Compound & Case & Theory & Remark & ΔH(298 K) relative to separated reactants [kJ mol⁻¹] \\
\hline
the reactant complex of the gas-phase protolysis MoF5 + (CH3)2NNH2 → Mo(CH3N(CH3)NH)F4 + HF & doublet & r²SCAN-D4//ωB97X-D3(BJ) & not checked against measurements & -148.3 \\
product complex of the gas-phase protolysis RuCp2 + HBr → RuCpBr + CpH & singlet state & PBE0-D3(BJ)//ωB97X-D3(BJ) & not checked against measurements & 23.3 \\
entrance-channel complex of the gas-phase TaH2F3 + AlH3 → TaH3F2 + AlH2F exchange reaction & singlet state & PW6B95-D3(BJ)//ωB97X-D3(BJ) & not checked against measurements & -138.8 \\
entrance-channel complex of the gas-phase ScBr3 + SiF4 → ScBr2F + SiBrF3 exchange reaction & singlet state & PBE0-D3(BJ)//ωB97X-D3(BJ) & not checked against measurements & -47.8 \\
product complex of the gas-phase reaction Ru(dmpd)2 + SiH(NH2)3 → RuH(dmpd) + Si(NH2)3(CH(C(CH2)(CH3))2) & singlet; second reactant: a molecular model of a hydride on nitride; surface modeled: silicon nitride; dmpd: 2,4-dimethylpentadienyl & PW6B95-D3(BJ)//ωB97X-D3(BJ) & not checked against measurements & 9.7 \\
intermediate in the gas-phase ligand-exchange reaction ReCl5 + Al(CH3)3 → Re(CH3)Cl4 + Al(CH3)2Cl & multiplicity = 3, bonds present: both old and new & r²SCAN-D4//ωB97X-D3(BJ) & not checked against measurements; strong spin-orbit coupling is left out & -99.2 \\
product complex of the gas-phase protolysis Rh(EtCp)(chd) + HCl → Rh(chd)Cl + EtCpH & singlet; EtCpH: 1-ethylcyclopentadiene, chd: 1,3-cyclohexadiene & r²SCAN-D4//ωB97X-D3(BJ) & not checked against measurements & -32.0 \\
intermediate of the gas-phase ligand exchange Ta(N(CH3)2)5 + AlH(CH3)2 → TaH(N(CH3)2)4 + Al(N(CH3)2)(CH3)2 & singlet state, old and new bonds both present & r²SCAN-D4//ωB97X-D3(BJ) & not checked against measurements & -145.4 \\
the product complex of the gas-phase protolysis InCp + HBr → InBr + CpH & singlet & r²SCAN-D4//ωB97X-D3(BJ) & not checked against measurements & -71.2 \\
post-reaction complex of the gas-phase protolysis Co(CH2CHCH2)(CO)3 + HN(CH3)2 → Co(N(CH3)2)(CO)3 + CH3CHCH2 & singlet state & r²SCAN-D4//ωB97X-D3(BJ) (ωB97X-V for some structures) & not checked against measurements & 52.5 \\
entrance-channel complex of the gas-phase MoO2Cl2 + In(CH3)3 → MoO2(CH3)Cl + In(CH3)2Cl exchange reaction & singlet state & ωB97M-V//ωB97X-D3(BJ) & not checked against measurements & -24.9 \\
product complex of the gas-phase ligand exchange Co(tmeda)Cl2 + SiH2I2 → Co(tmeda)ClI + SiH2ClI & quartet; tmeda: tetramethylethylenediamine & ωB97M-V//ωB97X-D3(BJ) & not checked against measurements & -55.1 \\
prereaction complex for gas-phase formation of RhClF5 and HF from RhF6 and HCl by protonolysis & spin quartet & PW6B95-D3(BJ)//ωB97X-D3(BJ) & not checked against measurements & 8.5 \\
product complex for the gas-phase ligand-exchange reaction IrCl3 + AlI3 → IrCl2I + AlClI2 & 2S+1 = 3 & r²SCAN-D4//ωB97X-D3(BJ) & not checked against measurements; strong spin-orbit coupling is left out & -227.3 \\
the product complex of the gas-phase abstraction Ru(C6H6)(chd) + F → Ru(cyclo[CH2CHCHCHCHCH])(C6H6) + HF & doublet; chd: 1,3-cyclohexadiene & r²SCAN-D4//ωB97X-D3(BJ) & not checked against measurements & -243.4 \\
product complex for the gas-phase ligand-exchange reaction TiH2F2 + SiH4 → TiH3F + SiH3F & singlet state & r²SCAN-D4//ωB97X-D3(BJ) & not checked against measurements & 57.2 \\
the product complex of the gas-phase ligand exchange CoCl2 + AlI3 → CoClI + AlClI2 & quartet & PW6B95-D3(BJ)//ωB97X-D3(BJ) & not checked against measurements & -190.3 \\
prereaction complex for gas-phase formation of WCl3F2 and HCl from WCl4F and HF by protonolysis & 2S+1 = 2 & PBE0-D3(BJ)//ωB97X-D3(BJ) & not checked against measurements; strong spin-orbit coupling is left out & -22.5 \\
the product complex of the gas-phase ligand exchange GeH4 + AlI3 → GeH3I + AlHI2 & singlet & ωB97M-V//ωB97X-D3(BJ) & not checked against measurements & 21.1 \\
pre-reaction complex of the gas-phase oxidative addition Rh(Me-amd)(CO) + H2S → RhH(Me-amd)(SH)(CO) & singlet; Me-amd: N,N'-dimethylacetamidinate & PW6B95-D3(BJ)//ωB97X-D3(BJ) & not checked against measurements & -118.5 \\
pre-reaction complex for the gas-phase abstraction reaction Al(CH3)3 + F → Al(CH2)(CH3)2 + HF & 2S+1 = 2 & ωB97M-V//ωB97X-D3(BJ) & not checked against measurements & -346.3 \\
the reactant complex of the gas-phase ligand exchange Ir(CH2CHCH2)(CO)3 + Zn(C2H5)2 → Ir(C2H5)(CO)3 + Zn(CH2CHCH2)(C2H5) & singlet & ωB97M-V//ωB97X-D3(BJ) & not checked against measurements & -19.5 \\
reactant adduct of the vapor-phase abstraction step WOF4 + SiH3 → WOF3 + SiH3F & 2S+1 = 2 & PW6B95-D3(BJ)//ωB97X-D3(BJ) & not checked against measurements; strong spin-orbit coupling is left out & -24.3 \\
the reactant complex of the gas-phase abstraction Cu(hfac)(vtms) + OH → Cu(Si(CH2)(CH3)2(CHCH2))(hfac) + H2O & doublet; hfac: hexafluoroacetylacetonate, vtms: vinyltrimethylsilane, SiC5H12 & PBE0-D3(BJ)//ωB97X-D3(BJ) & not checked against measurements & -136.0 \\